Calculated properties

DFT (PBE) gives a neutral P interstitial in In4GaP3As2 (space group Cm) (30-atom cell, from the pure elements) (remark: doubtful) a formation energy E_f of 2.12 eV.